Calculated properties

The (001) surface of MnGe (P213) (4.8 Å film) was studied in GGA-PBE, where its surface energy equals 1.21 J/m².
The (11-20) surface of nickeline (NiAs) (P63/mmc) (3.6 Å film) was studied in MACE-MPA-0 (machine-learned potential), where its surface energy equals 0.74 J/m².
Within vdW-DF-cx, the (1 0 0) surface plane of GeSi3Ti2 (C2) (slab thickness = 6.3 Å) (remark: doubtful: it includes the strain energy of another functional's geometry) is found to have a surface energy of 2.09 J/m².
The (1 0 0) surface plane of CdHgS2 (Pca2_1) (slab thickness = 10.8 Å) was studied in GGA-PBE (remark: doubtful: it includes the strain energy of another functional's geometry), where its surface energy equals 0.23 J/m².
The (11-20) surface plane of CaO2Sr (P-6m2) (slab thickness = 6.8 Å) was studied in GGA-PBEsol, where its surface energy equals 1.05 J/m².
The (11-20) surface plane of C2TaTi (R-3m) (slab thickness = 6.2 Å) was studied in MACE-MPA-0 (machine-learned potential), where its surface energy equals 3.08 J/m².
Within revTPSS, the (1 0 0) surface plane of CCsNS (Pnma) (slab thickness = 15.9 Å) (remark: doubtful: it includes the strain energy of another functional's geometry) is found to have a surface energy of 0.08 J/m².
The (11-20) surface plane of BrCl2ISr2 (R3m) (slab thickness = 4.8 Å) was studied in revPBE+D3, where its surface energy equals 0.35 J/m².
Within GGA-PBE, the (010) surface of Nb2WMo (Cmmm) (6.8 Å film) (remark: doubtful: it includes the strain energy of another functional's geometry) is found to have a surface energy of 2.64 J/m².
Within r²SCAN+D3(BJ)-ATM, the (0 0 1) surface plane of B20 RuSi (slab thickness = 7.1 Å) is found to have a surface energy of 2.58 J/m².
The (10-10) surface plane of NiAs-type PV (P6_3/mmc) (slab thickness = 10.7 Å) was studied in DFT-LDA (remark: doubtful: it includes the strain energy of another functional's geometry), where its surface energy equals 2.02 J/m².
Within PET-OMat-S (machine-learned potential), the (11-20) surface plane of HgMgS2 (R3m) (slab thickness = 8.3 Å) is found to have a surface energy of 0.34 J/m².
The (001) surface of MnP-type ZrTe (Pnma) (7.0 Å film) was studied in GGA-PBE, where its surface energy equals 0.73 J/m².
The (11-20) surface plane of delafossite CoO2Pd (R-3m) (slab thickness = 5.7 Å) was studied in GGA-PBE, where its surface energy equals 1.41 J/m².
The (1 0 0) surface plane of S3SeTeZn5 (Imm2) (slab thickness = 3.9 Å) was studied in PET-OMat-S (machine-learned potential), where its surface energy equals 0.24 J/m².
The (11-20) surface plane of N2TiZr (P-6m2) (slab thickness = 6.1 Å) was studied in PET-OMat-S (machine-learned potential), where its surface energy equals 2.02 J/m².
Within SCAN, the (010) surface of Cu2SnS3 (Cc) (11.4 Å film) (remark: doubtful: it includes the strain energy of another functional's geometry) is found to have a surface energy of 0.52 J/m².
Within GGA-PBEsol, the (1 0 0) surface plane of HfO8Ti2Zr (I-4m2) (slab thickness = 10.2 Å) (remark: doubtful: it includes the strain energy of another functional's geometry) is found to have a surface energy of 0.79 J/m².
Within PET-OMat-S (machine-learned potential), the (10-10) surface plane of Pb2SeSnTe2 (P-3m1) (slab thickness = 3.9 Å) is found to have a surface energy of 0.40 J/m².
The (0 1 0) surface plane of Ge2SbScTe5 (Cm) (slab thickness = 11.9 Å) was studied in GGA-PBE (remark: doubtful: it includes the strain energy of another functional's geometry), where its surface energy equals 0.08 J/m².
The (1 1 0) surface plane of Hg2K (Imma) (slab thickness = 8.6 Å) was studied in DFT-LDA (remark: doubtful: it includes the strain energy of another functional's geometry), where its surface energy equals 0.41 J/m².
The (1 1 0) surface plane of rock salt SSr (Fm-3m) (slab thickness = 4.2 Å) was studied in SCAN (remark: doubtful: it includes the strain energy of another functional's geometry), where its surface energy equals 0.79 J/m².
The (1 0 0) surface plane of Ni2S2Tl (I4/mmm) (slab thickness = 3.7 Å) was studied in DFT-LDA, where its surface energy equals 0.61 J/m².
The (11-20) surface plane of GaIn4P5 (R3m) (slab thickness = 4.1 Å) was studied in GGA-PBE (remark: doubtful: it includes the strain energy of another functional's geometry), where its surface energy equals 0.47 J/m².
The (1 1 1) surface plane of Ni (Fm-3m) (slab thickness = 12.2 Å) was studied in MEAM (force field), where its surface energy equals 1.60 J/m². Experimentally, Ni (Fm-3m) has a mean surface energy of 1.94 J/m² (at melting point, in vacuum, zero creep).
Within GGA-PBEsol, the (11-20) surface plane of STe2Zn3 (P3m1) (slab thickness = 4.1 Å) is found to have a surface energy of 0.24 J/m².
The (11-20) surface plane of GeSSeSn (R3m) (slab thickness = 6.0 Å) was studied in PET-MAD-S 1.6 (machine-learned potential), where its surface energy equals 0.39 J/m².
The (0 0 1) surface plane of FeSi-type ReSi (slab thickness = 4.8 Å) was studied in PET-OMAD-S (machine-learned potential), where its surface energy equals 2.18 J/m².
The (111) surface of Ni3Ga (Pm-3m) (8.1 Å film) was studied in GGA-PBE (remark: doubtful: it includes the strain energy of another functional's geometry), where its surface energy equals 1.57 J/m².
Within SevenNet-l3i5 (machine-learned potential), the (0001) surface of α-quartz SiO2 (P3221) (10.9 Å film) is found to have a surface energy of 2.19 J/m². When SiO2 (quartz, P3121) is measured, the mean surface energy is 0.78 J/m² (powder).
Within revPBE, the (0 1 0) surface plane of Cl4MnNa2 (Pbam) (slab thickness = 11.7 Å) (remark: doubtful: it includes the strain energy of another functional's geometry) is found to have a surface energy of 0.20 J/m².
Within PET-OMAD-S (machine-learned potential), the (1 0 0) surface plane of AgCa (Cmcm) (slab thickness = 8.1 Å) is found to have a surface energy of 0.69 J/m².